Computed values

r²SCAN ΔSCF on HSE06 geometries predicts that a Ga atom (bonded to 3 N at 1.87 to 1.89 Å; 1.0 Å into the GaN from the interface at the Ga face (0001) of GaN) in a stack of SiO2 on polar GaN surfaces (remark: atoms' shifts narrowly missed their lab check; one small model of the interface) has a ΔE_B(Ga 2p) referenced to the average line position inside the GaN of 0.84 eV.
r²SCAN ΔSCF gives a Ga atom (neighbours O at 1.83, 1.83 and 1.88 Å; H at 1.59 Å; nearest metal Zn at 3.06 Å; 1.59 Å from the defect) at an O vacancy holding two H (charge 0; as two H on metals; the missing O was bonded to 2 Ga and 2 Zn; nearest metals Ga at 1.8 Å, Zn at 2.1 Å, Ga at 2.7 Å, Zn at 2.7 Å and Zn at 3.6 Å) in amorphous InGaZnO4 of low density (5.24 g/cm³) (remark: not checked against measurements; a learned potential made the glass; includes a lasting rearrangement of the glass) a XPS chemical shift ΔE_b of the Ga 2p level relative to its mean in the defect-free film of -0.06 eV.
HSE06 ΔSCF predicts that a Ga atom (bonded to 4 P at 2.38 to 2.39 Å; 2.1 Å into the In0.5Ga0.5P from the interface) in a stack of pseudomorphic In0.5Ga0.5P layer on a GaAs(001) substrate (remark: atoms' shifts narrowly missed their lab check; one small model of the interface; the alloy is an ordered stand-in; includes this model's interface dipole) has a ΔE_B(Ga 2p) referenced to the average line position inside the GaAs of 0.13 eV.
r²SCAN ΔSCF predicts that a Ga atom (with a share of the trapped electrons; neighbours O at 1.84, 1.89 and 1.91 Å; nearest metal In at 2.70 Å; 1.37 Å from the defect) at an O vacancy holding one H (charge -1; as H on metal; the missing O was bonded to 3 Ga; nearest metals Ga at 1.4 Å, In at 2.1 Å, Zn at 2.4 Å, Ga at 3.3 Å and Ga at 3.4 Å) in a-InGaZnO (In:Ga:Zn = 1:3:2) (remark: not checked against measurements; a learned potential made the glass; metals trap two of the electrons, and in HSE06 such forms are almost never as stable as charge +1; without the cell's charged background, about 0.2 eV higher per unit of positive charge) has a XPS chemical shift ΔE_b of the Ga 2p level relative to its mean in the defect-free film of -0.62 eV.
HSE06 ΔSCF predicts that a Ga atom (bonded to 4 As at 2.44 to 2.48 Å; 6.2 Å into the GaAs from the interface) in a stack of HfO2 on gallium-terminated (001) GaAs (remark: atoms' shifts narrowly missed their lab check; one small model of the interface) has a ΔE_B(Ga 2p) referenced to the average line position inside the GaAs of 0.01 eV.
HSE06 ΔSCF on r²SCAN geometries gives a Ga atom (neighbours O at 1.82, 1.82 and 1.88 Å; H at 1.64 Å; nearest metal Zn at 2.80 Å; 1.64 Å from the defect) at an O vacancy holding two H (charge 0; as two H on metals; the missing O was bonded to 2 Ga and 1 Zn; nearest metals Ga at 1.8 Å, Zn at 2.0 Å, Zn at 2.5 Å, Zn at 2.6 Å and Zn at 3.5 Å) in amorphous GaZnO_x (Ga/Zn = 1/2) (remark: not checked against measurements; a learned potential made the glass; includes a lasting rearrangement of the glass) a XPS chemical shift ΔE_b of the Ga 2p level relative to its mean in the defect-free film of -0.16 eV.
PBEsol ΔSCF on r²SCAN geometries predicts that the Ga–F complex (Ga_{In}–F_{i}) in c-indium sesquioxide (charge -1, on the In site with 6 O at 2.18 Å, atom: Ga with 6 O at 1.92 to 2.08 Å, part of the defect) (remark: such values missed their lab check, which had only other elements) has a Ga 2p binding energy minus that of gallium substituting for indium in charge state 0 of -0.43 eV.
PBEsol ΔSCF on r²SCAN geometries predicts that the Ga–H complex (Ga_{Ge}–H_{i}) in diamond-cubic germanium (at the measured lattice, charge 0, atom: Ga with 1 H at 1.72 Å and 3 Ge at 2.40 Å, part of the defect) (remark: such values missed their lab check, which had only other elements; one k-point can split like atoms by about 0.3 eV) has a Ga 2p binding energy minus that of gallium substituting for germanium in charge state -1 of 0.65 eV.
LAK ΔSCF on r²SCAN geometries predicts that a Ga atom (neighbours O at 1.89, 1.89 and 1.90 Å; H at 1.57 Å; nearest metal Zn at 2.97 Å; 1.57 Å from the defect) at an O vacancy holding two H (charge +2; as one H on metal and a hydroxyl; the missing O was bonded to 3 In and 1 Ga; nearest metals Ga at 1.8 Å, In at 2.3 Å, In at 2.5 Å, In at 2.5 Å and Ga at 3.6 Å) in a-InGaZnO (In:Ga:Zn = 2:1:2) (remark: not checked against measurements; a learned potential made the glass; without the cell's charged background, about 0.2 eV higher per unit of positive charge) has a XPS chemical shift ΔE_b of the Ga 2p level relative to its mean in the defect-free film of 0.37 eV.
r²SCAN ΔSCF predicts that a Ga atom (neighbours O at 1.82, 1.87 and 1.88 Å; H at 1.56 Å; nearest metal Zn at 2.91 Å; 1.56 Å from the defect) at interstitial H (charge -1; as H on metal; nearest metals Ga at 1.6 Å, Zn at 2.1 Å, In at 3.1 Å, Zn at 3.2 Å and In at 3.3 Å) in a-InGaZnO (In:Ga:Zn = 3:1:2) (remark: not checked against measurements; a learned potential made the glass; usually not the lowest form at this charge; includes a lasting rearrangement of the glass; without the cell's charged background, about 0.2 eV higher per unit of positive charge) has a XPS chemical shift ΔE_b of the Ga 2p level relative to its mean in the defect-free film of -0.19 eV.
r²SCAN ΔSCF gives a Ga atom (neighbours O at 1.78, 1.83, 1.87 and 1.88 Å; nearest metal In at 3.01 Å) in amorphous InGaO_x (In/Ga = 3/1) (defect-free, melt-quenched sample 4) (remark: not checked against measurements; a learned potential made the glass) a XPS chemical shift ΔE_b of the Ga 2p level relative to its mean in the defect-free film of 0.05 eV.
PBEsol ΔSCF on r²SCAN geometries predicts that Ge on Ga's site in beta-Ga2O3 [C2/m] (charge +1, on the Ga site with 4 O at 1.84 to 1.87 Å, atom: Ga with 4 O at 1.83 to 1.88 Å, 3.1 Å from the defect) (remark: such values missed their lab check, which had only other elements) has a Ga 2p core-level shift relative to the same site in the perfect crystal of 0.49 eV and a Ga 2p core-level binding energy shift relative to the average over Ga sites in the perfect crystal of 0.56 eV.